Calculated properties

crystal; symmetry; case; method; remark; result
1T-Gd2CCl2; P-3m1, no. 164; -; r2SCAN+rVV10; -; ΔH_f -1.8 eV per atom
4H-SiC, doped with 10^17.9 cm⁻³ B, grown at 1800 °C with anion share 0.9; -; -; HSE06 defect energies with PBEsol corrections in mass action; -; "common logarithm of the number of holes per cubic centimeter 16.78; log10 of the compensating charge concentration in cm⁻³ 13.22; log10 of the solubility limit in cm⁻³ 18.76; solute supersaturation Δμ -0.593 eV"
La2MgSn2; P4/mbm, no. 127; -; DFT-r2SCAN; -; "ρ 5.90 g/cc; formation energy ΔE_cp relative to the most competing phases -3 meV/atom; cohesive energy (E_coh) 4.02 eV per atom; density of states at the Fermi level 0.43 per eV per atom"
SmNi2Sb2; P4/nmm, no. 129; -; DFT-r2SCAN; 4f moments left out; net magnetization 0.0 μB per atom
SrLaGaO4 (strontium lanthanum gallate); I4mm, no. 107; -; DFT-HSE06; -; net magnetization 0.0 μB per atom
BaCdZnF6; Cmcm, no. 63; -; DFT-r2SCAN; -; theoretical energy band gap 4.4 eV
Tl2AgI3; R-3, no. 148; -; DFT-HSE06; -; theoretical energy band gap 3.1 eV
LiMg2In; Fm-3m, no. 225; -; DFT-r2SCAN; -; average volume per atom 21 Å³/atom
LuRu2Ge2; I4/mmm; (001) surface; r2SCAN+rVV10; -; specific surface energy 1.5 J m⁻²
ThCdAsN; R-3m, no. 166; (0001)-oriented surface; HSE06, with the vacuum from r2SCAN+rVV10; -; "ionisation energy calculated with HSE06 3.55 eV; depth of the HSE06 conduction band edge below the vacuum level at the most stable surface 2.41 eV"
Rb2Al2As2O7; R-3m; -; DFT-r2SCAN; -; net magnetization 0.0 μB per atom
PdThTe; P4/nmm, no. 129; -; r2SCAN+rVV10; -; "ρ 9.93 g/cc; cohesive energy (E_coh) 5.53 eV per atom; density of states at the Fermi level 0.439 per eV per atom"
Pt3Sn/Ru(0001) at −1% strain, 200 °C; -; -; PBE; -; "minimum energy change for swapping with a second-layer atom 1.09 eV; metal–CO stretching frequency for on-top CO 476 1/cm; ν(C–O) of atop CO 2061 1/cm; desorption temperature (T_d) 190 K; CO coverage θ 0.00 ML"
Cs3InI4; R3m, no. 160; -; r2SCAN+rVV10; -; "energy gain upon hole self-trapping 0.78 eV; self-trapped hole (STH) level above E_v 1.92 eV"
Hf2Pt5Au; P-62m, no. 189; (11-20)-oriented surface; DFT-r2SCAN; -; specific surface energy 1.7 J m⁻²
HfO2: monoclinic HfO2 with 2 Ti and 2 H added, and 2 Hf removed, structure fdfa4b; -; -; PBEsol; -; energy relative to the initial configuration -1.08 eV
Co4P6N12S; I-43m, no. 217; -; DFT-r2SCAN; -; average volume per atom 12 Å³/atom
Ir Σ5(310) GB + Ca; -; -; PBE; -; "grain-boundary energy γ_GB -0.079 J m⁻²; E_seg -2.42 eV per solute; E_seg (weakest-bound solute) -2.42 eV; GB excess volume 1.16 angstrom"
CoBe2Al3; C2/m, no. 12; -; DFT-r2SCAN; -; net magnetization 0.0 μB per atom
Si: the Si(001) surface with 1 N, 1 O and 1 Si added, structure adb1c7; -; -; DFT-r2SCAN; -; energy relative to the initial configuration -1.51 eV
CuGaSe2, doped with 10^20.2 cm⁻³ P, grown at 950 °C with anion share 0 and copper share 0.4; -; -; r2SCAN; -; "common logarithm of the number of holes per cubic centimeter 20.54; thermal ionisation energy of the acceptor 0.0408 eV; solute supersaturation Δμ 0.103 eV"
ThO2 (thorium oxide); Fm-3m, no. 225; -; r2SCAN+rVV10; -; net magnetization 0.0 μB per atom
Zr2Nb3Si3; P6_3/mcm, no. 193; -; DFT-r2SCAN; -; "maximum magnetic moment on an individual atom 0.22 Bohr magnetons; magnetization 0.10 T; absolute DOS spin polarization at E_F 3 %; energetic preference for ferromagnetism over the lowest-lying alternative ordering 6 meV per magnetic atom"
ReIrPt2; P6_3/mmc, no. 194; -; DFT-r2SCAN; -; ΔH_f 0.0 eV per atom